Calculated properties

## H interstitial in amorphous InGaZnO₄, N = 168 atoms, sample 8
HSE06 (relaxed in HSE06) + transition-state theory with r2SCAN prefactors results
remark: a learned potential made the glass; the activation energy is too high, to judge by measurements; corrected for the glass's own relaxation
log10 of the defect diffusivity in cm²/s, charge +1, 100 °C: -19.3
log10 of the defect diffusivity in cm²/s, charge +1, 200 °C: -15.7
log10 of the defect diffusivity in cm²/s, charge +1, 300 °C: -13.3
log10 of the defect diffusivity in cm²/s, charge +1, 400 °C: -11.6

## an isolated pair of neutral C and La atoms, lowest electronic state found, relative to the separate atoms
scalar-relativistic MP2 results
remark: not checked against measurements
V(r = 0.5 Å): 690.5 eV
V(r = 0.6 Å): 393.5 eV
V(r = 0.7 Å): 238.0 eV
V(r = 0.8 Å): 149.5 eV
V(r = 0.9 Å): 93.66 eV
V(r = 1 Å): 57.11 eV

## dissociation of Ni(CO)₂(PF₃)⁺ into Ni(CO)(PF₃) and CO⁺ in the gas phase
ωB97M-V//ωB97X-D3(BJ) results
remark: not checked against measurements; the double hybrid and the other functionals disagree
D(0 K): 7.99 eV

## amorphous In-Zn oxide (In:Zn = 2:1), O atom (bonded to 3 In and 1 Zn; to 2 In and 2 Zn without the defect; 2.52 Å from the defect) at an O vacancy holding one H (charge -1; as H on metal; the missing O was bonded to 3 In and 1 Zn; nearest metals In at 1.8 Å, In at 2.0 Å, Zn at 2.1 Å, In at 3.2 Å and In at 3.4 Å)
DFT (r2SCAN) results
remark: such values missed their lab check; a learned potential made the glass; it may ionize in a larger cell; metals trap two of the electrons, and in HSE06 such forms are almost never as stable as charge +1; includes a lasting rearrangement of the glass
¹⁷O quadrupole coupling C_Q (eQV_zz/h): 2.91 MHz
quadrupolar asymmetry: 0.19

## adsorbed nickel cluster of 6 atoms on clean AlN(10-10), minimum-energy surface-parallel geometry
r2SCAN+rVV10 results
shortest Ni-Ni distance in the cluster: 2.30 Å
distance to the nearest surface N atom: 1.85 Å
net atomic charge summed over the cluster, Bader method: -0.56 e
total Hirshfeld spin moment of the cluster: 4.2 μ_B
cluster adhesion energy referenced to the unrelaxed gas-phase cluster in its supported shape (positive means bound): 9.60 eV

## bare Rh(111), C atom (bonded to 3 H and C) of intact adsorbed EtOH, coverage 1.01 per nm²
r2SCAN on r2SCAN+rVV10 geometries results
Bader effective charge of carbon in the ground state: -0.04 e
final-state partial charge on C from Bader analysis, including the charge of the core hole: -1.13 e
ΔN_Bader of the adsorbate (core-hole state minus ground state, overestimates charge transfer): 0.32

## the reaction CCHCH2CCCHCHC* → CCHCH2CC* + CHCHC* on Ru(0001)
harmonic transition-state theory on r2SCAN+rVV10//rev-vdW-DF2 results
remark: the same calculation in rev-vdW-DF2 missed its lab check on barriers
log10 of the rate constant of the forward reaction in s⁻¹ at 200 °C: 1.7
log10 of the rate constant of the forward reaction in s⁻¹ at 300 °C: 3.7
log10 of the rate constant of the forward reaction in s⁻¹ at 400 °C: 5.2
log10 kb (s⁻¹ per site, unit coverages) at 300 °C: 3.0

## c-silicon, complex formed by O in an interstitial position and F in an interstitial position, ground-state structure at each charge state q
DD-r2SCAN results
E(+1/-1) - E_VBM: 0.69 eV
shift per unit pressure of the (+1/-1) defect level measured from the valence band edge, ET − EV: -21 meV/GPa
d(EC − ET)/dp, +1/-1 level: 4 meV/GPa

## an O vacancy in amorphous Ga-Zn oxide (Ga:Zn = 2:1), 168-atom sample no. 6
HISS results
remark: a learned potential made the glass; not checked against measurements; the highest saddle's energy is only estimated
percolation threshold energy for long-range hopping above the most stable site, charge state +2: 1.53 eV

## InGaZnO₄:Hf (R3m, 11.1% substitution on the Zn site, [Hf] = 1.4×10²¹ cm⁻³), crystalline, separate Ga and Zn layers, periodic dopants (q = 0), undoped r2SCAN cell, w/o SOC
HSE06 on r2SCAN geometries results
remark: not checked against measurements
EF − EC (rigid-band approximation, undoped host at the same electron concentration): 1.896 eV
Fermi-level DOS of the undoped crystal in the rigid-band approximation (RBA) at the same electron density n: 3e+21 per eV per cm³

## amorphous MoO₃ with 4.1 OH/nm² (model of the native oxide on Mo), reaction O-[C6H11]* + MoCl5 → O-MoCl4* + [C6H11]Cl at a full inhibitor layer of 3-hexyne (bound by hexyne + H* → C6H11*; 2.7 per nm²), less one molecule per cell,, surface cell area 1.46 nm², p = 10 Pa
transition-state theory on rev-vdW-DF2//r2SCAN+rVV10 results
remark: not checked against measurements; a structure isn't fully relaxed; from a constrained structure, not a true saddle; one patch of a glass that a learned potential made; with estimated vibrations
log10 of the net rate per site in s⁻¹ at 250 °C, ignoring competing reactions: -15.0
log10 of the net rate per site in s⁻¹ at 400 °C, ignoring competing reactions: -12.1
log10 of the net rate per site in s⁻¹ at 550 °C, ignoring competing reactions: -10.2

## the reaction HN(CH3)2* → CH3NHCH2* + H* on Co(0001)
RPBE//rev-vdW-DF2 results
Ea from the adsorbed reactant: 1.09 eV
ETS relative to the gas-phase reactant: 0.87 eV

## cyclo[CH(SiCl₂)CHCHCHCH]* -> cyclo[CH(SiCl)CHCHCHCH]* + Cl* on Si-terminated NbSi₂(10-12)
optB88-vdW//rev-vdW-DF2 results
remark: the same calculation in rev-vdW-DF2 missed its lab check
Ea from the adsorbed reactant: 0.13 eV

## Ruddlesden-Popper Sr₂TiO₄ with 1 Sr replaced by Ba per 4 formula units, P4mm, zero stress, ideal RP cell axes, a ≤ b
DFT-PBEsol results
remark: the same calculation in r2SCAN+rVV10 missed its lab check; the cell is polar, so this may be a frozen ferroelectric's response
polar soft-mode frequency ωSM along a: 99 cm^-1
soft TO mode frequency for E ∥ b: 99 cm^-1
soft-mode frequency ωs in the c direction: 207 cm^-1
soft-mode fraction of the ionic dielectric constant along a: 0.27
proportion of the ionic dielectric response along b arising from the soft phonon: 0.27
relative weight of the soft mode in the phonon part of the permittivity (E ∥ c): 0.33

## overlayer of Al₂O₃ on (001)-oriented GaAs terminated by arsenic atoms, model's 2 O atoms bonded to two Al in the amorphous Al2O3 in a stack
PBEsol on HSE06 geometries results
remark: atoms' shifts narrowly missed their lab check; one small model of the interface
mean initial-state ΔBE(O 1s) relative to the a-Al₂O₃ interior average: -1.31 eV
minimum initial-state O 1s core-level shift relative to the mean line inside the amorphous Al₂O₃: -1.58 eV
upper end of the range of initial-state O 1s binding-energy shifts from the average line inside the a-Al₂O₃: -1.04 eV

## amorphous SiO2 with 4.1 OH per nm², carrying the product of O-H* + Mo(C6H6)2 → O-Mo(C6H6)(C6H6·H)*, reaction Mo(C6H6)(C6H6·H)* + H2 → MoH(C6H6)* + C6H6·H2, in-plane cell area 1.45 nm²
r2SCAN+rVV10 results
remark: one patch of a glass that a learned potential made; the precursor's own reaction is doubtful; the slab has a lower form
d_Mo-H (new bond, product state): 1.69 Å

## TaN (space group P-6m2), interstitial B, most stable site, B taken from α-rhombohedral B
RPBE on rescaled r2SCAN geometries results
remark: not checked against measurements
energy of solution ΔE_sol (ZPE not included): 5.02 eV

## amorphous Si₃₆N₂₂C₂₈H₅₄ (SiCN:H, [H] = 39 at.%), reaction Si-H + NH3 → Si-NH2 + H2 of one molecule with one Si-H bond, attack at Si bearing 2 H and 2 C, leaving H attached to 1 Si, one 1.49 Å bond chosen as representative
r2SCAN+rVV10 results
remark: barely checked against measurements; the glass is a bond-switching model; probably about 0.2 eV too low, to judge by coupled cluster on molecules
transition-state energy above the molecule's lowest state beside the bond: 1.99 eV

## As_Si at the CoSi₂(111) (Si-terminated)/TaN(0001) (WC-type, Ta-terminated) coincidence interface, on the highest-compression Si site, 1 solute per 0.86 nm², 7:12 surface-cell ratio, 10.9° in-plane rotation, TaN under -2.2% and -2.2% strain
DFT (r2SCAN) results
remark: not checked against measurements; an idealized interface, with no sites tried inside the TaN
segregation energy E_seg (zero: solute substituting in bulk CoSi₂, negative: bound): 0.18 eV

## amorphous In₂O₃, O atom (bonded to 4 In; 2.64 Å from the defect) at interstitial H (charge -1; as a hydroxyl; nearest metals In at 2.5 Å, In at 2.5 Å, In at 2.6 Å, In at 2.8 Å and In at 2.8 Å)
HSE06 on r2SCAN geometries results
remark: such values missed their lab check; a learned potential made the glass; it may ionize in a larger cell; metals trap two of the electrons, and in HSE06 such forms are almost never as stable as charge +1; includes a lasting rearrangement of the glass
¹⁷O quadrupole coupling C_Q (eQV_zz/h): -3.91 MHz

## Nb(110) bearing 4.9 terrace Cl per nm², etch step *NbCl2 + *Cl → NbCl3(g) (the Nb is an adatom, and takes Cl from the terrace), 1.23 nm² slab cell
r2SCAN+rVV10 results
remark: the open-shell product is less sure
ΔZPE of reaction with the products at infinite separation: -0.05 eV

## AlCl adsorbed on Al/Rh-terminated RhAl(110), slab cell with a surface area of 1.01 nm²
RPBE//rev-vdW-DF2 results
remark: not checked against measurements; the surface itself rearranges
average E_ads at 9.9 adsorbates/nm², negative for exothermic adsorption: -1.89 eV
average E_ads at 10.9 adsorbates/nm², negative for exothermic adsorption: -1.65 eV

## a free-standing (011) film of 8 cation layers cut from polar orthorhombic (Pca21) ZrO2, polar axis c, at -1.5% biaxial strain, bare, faces named by its polarization as cut
r2SCAN+rVV10 results
remark: not checked against measurements; the film left that phase as it relaxed, and what it became depends on the search
excess stress per surface in the direction of the 5.19 Å cell edge (positive values tensile): -3.06 N/m
excess stress per surface transverse to the 5.19 Å cell edge (positive values tensile): 9.80 N/m
absolute excess shear stress per surface along the 5.19 Å lattice vector: 0.02 N/m

## amorphous oxide with a metal composition of In:Ga:Zn = 3:2:1, O atom (bonded to 2 In, 1 Ga and 1 Zn; 2.60 Å from the defect) at an O vacancy (charge +2; the missing O was bonded to 2 In and 2 Ga; nearest metals In at 2.2 Å, Ga at 2.2 Å, Ga at 2.3 Å, In at 2.4 Å and In at 3.0 Å)
LAK on r2SCAN geometries results
remark: such values missed their lab check; a learned potential made the glass; includes a lasting rearrangement of the glass
¹⁷O quadrupole coupling C_Q (eQV_zz/h): -2.06 MHz